Simulation summary

| crystal | space group | system | theory | remark | result |
|---|---|---|---|---|---|
| monoclinic Pd2HfTaSe6 | P2/m | - | r2SCAN+rVV10 | - | mass per unit volume 7.57 g/cc; formation energy ΔEcp relative to the most competing phases 87 meV/atom; cohesive energy 4.85 eV/atom; DOS at the Fermi level 0.21 per eV per atom |
| monoclinic Ta2WO7 | P21/c | - | r2SCAN+rVV10 | - | ΔHf -2.82 eV/atom |
| Zr3SiO8 | I-42m | (001) surface | r2SCAN | - | surface energy γ 1.39 J/m2 |
| Cu2Se3 | P21/m | - | r2SCAN+rVV10 | - | average volume per atom 21.8 A^3/atom |
| tetragonal TmScMn2C2 | P-4m2 | - | r2SCAN | 4f moments left out | total magnetic moment per atom 0.00 μB/atom |
| MnGa(AsO4)2 | C2 | - | HSE06 | - | average volume per atom 15.4 A^3/atom |
| monoclinic MoOBr2 (molybdenum oxydibromide) | C2/c | - | HSE06+D3 | - | computed electronic band gap 1.61 eV |
| tetragonal HfTi3Fe2Pd3Sn4 | P42mc | (0 0 1) surface | r2SCAN | - | surface energy γ 1.42 J/m2 |
| orthorhombic TlAuSe | Pmma | - | optB86b-vdW | - | total magnetic moment per atom 0.00 μB/atom |
| orthorhombic Zn2Sn2As3P | P2221 | - | r2SCAN+rVV10 | - | computed electronic band gap 0.58 eV |
| cubic Sr2TiGeO6 | Fm-3m | - | r2SCAN | - | ΔHf -2.98 eV/atom |
| GeW2O7 | C2 | - | r2SCAN+U+rVV10 | - | average volume per atom 10.7 A^3/atom |
| trigonal HfRu5Cu2 | P3 | - | r2SCAN | - | average volume per atom 14.1 A^3/atom |
| monoclinic NdFeC2 | Cc | double counting: fixed, kelvin: 600 | PBEsol+DMFT at 600 K with a fixed double counting | 4f levels left out | share of the density of states projected onto magnetic ions at the poorer gap edge in dynamical mean-field theory (0 if there is no gap or a wide band sets it) 0.00 % |
| rhombohedral Zr2Ta3W | R-3m | - | r2SCAN | - | compression modulus 171 GPa |
| monoclinic ScGa2CrSe6 | P21/c | - | r2SCAN+rVV10 | - | ΔHf -1.05 eV/atom |
| tetragonal Ni2TeS2 | P4/mmm | - | r2SCAN+rVV10 | the magnetic order is undecided | highest magnetic moment on any atom 0.15 Bohr magnetons; μ_0M_s 0.05 T; absolute value of the spin polarization at EF 8 %; energy change from FM to the most stable non-FM ordering 1 meV per magnetic atom |
| tetragonal NiPdSi | P4/nmm | - | r2SCAN | - | modulus of elasticity in shear 77 GPa; tensile modulus 205 GPa |
| ZrNBr | Pmmn | - | r2SCAN+rVV10 | - | total magnetic moment per atom 0.00 μB/atom |
| triclinic FeTiB2O6 | P-1 | - | r2SCAN+U | the magnetic order is undecided | highest magnetic moment on any atom 3.41 Bohr magnetons; μ_0M_s 0.45 T; energy change from FM to the most stable non-FM ordering 0.0 meV per magnetic atom |
| TiCr2In | Pmma | - | r2SCAN | - | ΔHf -0.04 eV/atom |
| hexagonal Nb2InSn | P-6m2 | - | r2SCAN | - | ΔHf 0.02 eV/atom |
| MnCuZnP2 | Pm | - | r2SCAN+rVV10 | - | ΔHf -0.17 eV/atom |
| NdZr3Ta2 | P4/mmm | - | r2SCAN | - | mass per unit volume 9.24 g/cc; formation energy ΔEcp relative to the most competing phases 232 meV/atom; DOS at the Fermi level 1.47 per eV per atom |